Computed values

Within r2SCAN ΔSCF, a Zn atom (with a share of the trapped electrons; neighbours O at 1.97, 1.97 and 2.00 Å; nearest metal In at 2.56 Å; 2.48 Å from the defect) at an O vacancy holding one H (charge -1; as H on metal; the missing O was bonded to 2 In and 2 Zn; nearest metals Zn at 1.9 Å, In at 2.1 Å, In at 2.1 Å, Zn at 2.5 Å and In at 3.2 Å) in a-InGaZnO (In:Ga:Zn = 5:1:6) (remark: not checked against measurements; a learned potential made the glass; it may ionize in a larger cell; metals trap two of the electrons, and in HSE06 such forms are almost never as stable as charge +1; without the cell's charged background, about 0.2 eV higher per unit of positive charge) is found to have a core-level Zn 2p binding-energy shift (relative to its element's mean in the defect-free film) of 0.00 eV.
Within DD-r2SCAN, Hg on Ga's site in wurtzite GaN (P63mc) (in its lowest form at each charge) (remark: not checked against measurements) is found to have a transition level above valence band (0/-1) of 1.01 eV, a pressure coefficient of the transition level's height above the valence band (0/-1) of 0 meV/GPa and a pressure coefficient of the transition level's depth below the conduction band (0/-1) of 38 meV/GPa. Experimentally, GaN (P63mc) has a defect level above the valence band of 0.41 eV (for Hg, acceptor).
SiH2(NHtBu)2 adsorbed on bare AlN(10-10) (coverage 0.59 per nm², intact) was studied in r2SCAN+rVV10 (remark: partly dissociated, with a bond stretched by over 18%), where its deformation energy of the surface equals 1.04 eV, its deformation energy of the adsorbate equals 5.03 eV, its interaction energy of the deformed adsorbate and surface equals -10.61 eV and its nonlocal dispersion term of the adsorption energy equals -0.80 eV.
The F–vacancy complex in Ru (P6_3/mmc, #194) (F at a site neighboring 3 Ru) was studied in r2SCAN (remark: not checked against measurements), where its binding energy of interstitial F to the vacancy (positive if they attract, without zero-point energy) equals 4.25 eV and its binding energy of interstitial F to the vacancy (positive if they attract, with zero-point energy) equals 4.30 eV.
Ce on W's site in 2H-WS2 (P63/mmc) was studied in HSE06 (remark: less sure for a partly filled d or f shell; not checked against measurements), where its transition level above valence band (-1/-2) equals 0.75 eV and its transition level below conduction band (-1/-2) equals 0.84 eV.
The V_O–Si_Al complex in corundum (Al2O3) (ground-state configuration in each charge state) was studied in HSE06 (remark: not checked against measurements), where its relaxation volume (charge -1, Fermi level at the valence band top) equals 7.4 Å³, its relaxation volume (charge -1, Fermi level at the conduction band bottom) equals -0.8 Å³, its slope of the formation energy with tensile biaxial strain in the (001) plane (charge -1, Fermi level at the valence band top) equals -241 meV/%, its slope of the formation energy with tensile strain under uniaxial stress along [100] (charge -1, Fermi level at the valence band top, minimum over orientations) equals -215 meV/% and its slope of the formation energy with tensile strain under uniaxial stress along [100] (charge -1, Fermi level at the valence band top, maximum over orientations) equals 38 meV/%.
Within r2SCAN, low-density a-InGaZnO4 (5.24 g/cm³) with interstitial O (site with a peroxide configuration at q = 0, O–Ga = 1.93 Å and O–In = 2.28 Å on one O, O–Zn = 1.96 Å and O–In = 2.22 Å on the other) (remark: a learned potential made the glass; not checked against measurements, and a related check on crystals missed; the RPA puts such levels lower in energy; one site in one model) is found to have a transition level below conduction band (0/-2) of 0.70 eV.
Within HSE06, oxygen-vacancy–nitrogen complex near the interface of an amorphous SiO2 film on amorphous InGaZnO4 (0.3 angstroms inside the SiO2 (amorphous) from interface 1) (remark: one site in one model) is found to have a net spin moment (charge state +2) of 1 μB, a length of the N atom's shortest bond, to O (charge state +2) of 1.306 Å, an intrinsic atomic orbital (IAO) charge of the N atom (charge state +2) of -0.50 e and a largest Hirshfeld spin of one atom, on O (charge state +2) of 0.46 μB.
Within LDA on r2SCAN+rVV10 geometries, a freestanding (111)-oriented monoclinic HfO2 (P21/c) thin film with a thickness of 5 cation layers (NH3 coverage of 3 per 49 Å² on each side) (remark: not checked against measurements) is found to have a surface energy (mean of both faces, relative to the crystal and free NH3 at 0 K) of 0.20 J/m², an energy relative to the bulk monoclinic (P21/c) phase and free NH3 at 0 K of 60.9 meV per cation and an energy change from the bare film (per NH3 taken up, negative if favorable) of -1.459 eV.
Within ωB97M-V//r2SCAN+rVV10, the reaction O-H* + MoOCl4 → O-MoOCl3* + HCl on hydroxylated m-ZrO2(-111) slab carrying 4.5 bridging OH per nm² (1.33 nm² of surface per supercell) (remark: not checked against measurements) is found to have a reaction energy (from the separated reactants to the separated products) of -2.58 eV.
Within r2SCAN-D4//ωB97X-D3(BJ), the gas-phase ion-pair formation e⁻ + c-C3F6O → C3F5O⁺ (SMILES FC(F)(F)[C]1OC1(F)F) (rearranged) + F⁻ + e⁻ (parent molecule: hexafluoropropylene oxide) (remark: not checked against measurements) is found to have a thermochemical threshold energy at 0 K of 10.14 eV.
oxygen-vacancy–nitrogen complex near the interface of an amorphous Al2O3 film on amorphous SiO2 (0.6 angstroms inside the Al2O3 (amorphous) from interface 1) was studied in HISS (remark: one site in one model; a lower structure may be missing; not checked against measurements), where its passivation reaction energy (negative if exothermic) exchanging atoms with N2 molecules (Fermi level at mid-gap of amorphous Al2O3) equals 0.12 eV and its passivation reaction energy (negative if exothermic) from NH3, releasing 3/2 H2 (Fermi level at mid-gap of amorphous Al2O3) equals 1.35 eV.
a lone Mo adatom on an Mn-doped Mo(110) surface (1/4 of top-layer sites substituted) was studied in transition-state theory on RPBE with PBEsol's prefactor (remark: not checked against measurements; the added element's arrangement is assumed; the prefactor is assumed, and may be tenfold off), where its rate per path of exchange with a surface atom (25 °C) equals 1.5e-16 s⁻¹, its rate per path of exchange with a surface atom (100 °C) equals 7.1e-11 s⁻¹, its rate per path of exchange with a surface atom (250 °C) equals 0.00020 s⁻¹ and its rate per path of exchange with a surface atom (400 °C) equals 0.76 s⁻¹.
Within ωB97M-V//ωB97X-D3(BJ), the gas-phase dissociation ZnEt(NHMe)⁺ → Zn(NHMe) + C2H5⁺ (remark: not checked against measurements) is found to have a dissociation energy at 0 K of 3.21 eV.
Within r2SCAN+rVV10//rev-vdW-DF2, the reaction Ta(N(CH3)2)5* + H* → Ta(N(CH3)2)4* + HN(CH3)2* on Si-terminated TaSi2(10-12) (remark: this method puts whole depositions too far uphill) is found to have a reaction energy (each species adsorbed separately) of -1.84 eV.
A Ge_As center in cubic BAs (F-43m, #216) (charge -1, defect conc. 1E20 cm-3, w/o free-carrier scattering) was studied in PBEsol (partly with r2SCAN force constants) + T-matrix and Boltzmann transport (remark: the same calculation in r2SCAN missed its lab check on dopants that give free carriers; the change in the bonds probably reaches beyond the atoms calculated), where its mean phonon-defect scattering rate from the mass change alone (1.5 THz) equals 0.00024 ns⁻¹, its mean phonon-defect scattering rate from the mass change alone (2 THz) equals 0.00083 ns⁻¹, its mean phonon-defect scattering rate from the mass change alone (3 THz) equals 0.0056 ns⁻¹, its mean phonon-defect scattering rate from the mass change alone (4 THz) equals 0.037 ns⁻¹, its mean phonon-defect scattering rate from the mass change alone (6 THz) equals 0.19 ns⁻¹ and its mean phonon-defect scattering rate from the mass change alone (8 THz) equals 0.31 ns⁻¹.
Within r2SCAN + Landauer transport, Cl at the asymmetric 52.2° grain boundary (3 -4 0)/(2 -11 10) (Σ75) in fcc Cu (putative ground state, 8.34 solutes/nm²) (remark: this method missed its lab check on pure metals' clean boundaries; the solute changed the boundary's structure) is found to have a specific resistance added to the clean boundary's of 1.396 fΩ m², a specific resistance of 1.59 fΩ m², a mean electron reflection probability of 65.0 % and a Landauer conductance per area of 0.4085 ×10¹⁵ S/m².
Within harmonic transition-state theory on RPBE//rev-vdW-DF2, the reaction SiI2OC(CH3)(CHC(CH3)(O))* → acac* + SiI2* on Ru/Si-terminated CsCl-type RuSi(110) (acac: acetylacetonate) is found to have a log10 of the forward rate constant in s⁻¹ (200 °C) of -0.3, a log10 of the forward rate constant in s⁻¹ (300 °C) of 1.9, a log10 of the forward rate constant in s⁻¹ (400 °C) of 3.5 and a log10 of the backward rate constant in s⁻¹ (300 °C, per site at unit coverages) of 8.7.
Within LAK on r2SCAN geometries, an O atom (bonded to 2 In and 1 Ga; 3.43 Å from the defect) at an O vacancy holding two H (charge +2; as one H on metal and a hydroxyl; the missing O was bonded to 2 Ga and 1 Zn; nearest metals Ga at 1.7 Å, Zn at 1.9 Å, Ga at 2.5 Å, Ga at 3.1 Å and In at 3.5 Å) in a-InGaZnO (In:Ga:Zn = 1:3:2) (remark: such values missed their lab check; a learned potential made the glass) is found to have a quadrupole coupling C_Q of ¹⁷O of 4.91 MHz.
Within PBE0-D3(BJ), the gas-phase reaction AlHEt2 → AlHEt + Et is found to have a Al-C distance to the leaving ligand in the reactant of 1.962 Å, a total Wiberg-Mayer bond order to the leaving ligand of 0.83, a relaxed force constant of the bond that breaks of 220 N/m, a Bader charge on the leaving ligand in the reactant of -0.75 e and an electronic dissociation energy to unrelaxed fragments of 356 kJ/mol.
wurtzite Al0.75Sc0.25N with B on 8.33% of the cation sites ((0001) film at +3% biaxial strain, one quasi-random Al32Sc12B4N48 cell) was studied in PBEsol (remark: not checked against measurements), where its lattice constant a equals 3.307 Å and its lattice constant c equals 4.767 Å.
wurtzite GaN co-doped with Ca (16.7% of cation sites) and Sn (16.7% of cation sites) (zero external stress, random alloy modelled by one Ga32Ca8Sn8N48 SQS) was studied in LDA (remark: not checked against measurements; the gap is narrow, which makes responses unsure), where its longitudinal sound speed along c at open circuit equals 6.84 km/s.
Butanethiol adsorbed on α-cristobalite SiO2(101) with 4.9 Q³ silanols per nm² (1.63 nm² surface unit cell, gas-phase pressure of 10 Pa) was studied in transition-state theory on HSE06-D3(BJ)//r2SCAN+rVV10 (remark: not checked against measurements), where its log10 of the equilibrium fractional coverage by the intact molecule, ignoring reactions (250 °C) equals -6.8.
a lone iridium adatom at an A step on Ir(111) whose edge has cobalt in every second site was studied in transition-state theory on PBEsol (remark: the same calculation in r2SCAN+rVV10 missed its lab check on barriers; the adatom is metastable, as it's lower once it enters or rearranges the surface; the added element's arrangement is assumed), where its rate per path of descending the step by a hop (25 °C) equals 0.32 s⁻¹, its rate per path of descending the step by a hop (100 °C) equals 120 s⁻¹, its rate per path of descending the step by a hop (250 °C) equals 100000 s⁻¹ and its rate per path of descending the step by a hop (400 °C) equals 4.4e+06 s⁻¹.